Simulation summary

Q: What does HSE06 give for Au on Ca's site in CaF2 (space group Fm-3m) (remark: spin-orbit coupling matters here, and is left out; less sure for a partly filled d or f shell; the carriers may be the host's own; a charge may not be stable; the host's gap may be too narrow)?
A: The ε(2+/+) − Ev is 0.87 eV and the Ec − ε(2+/+) is 8.58 eV.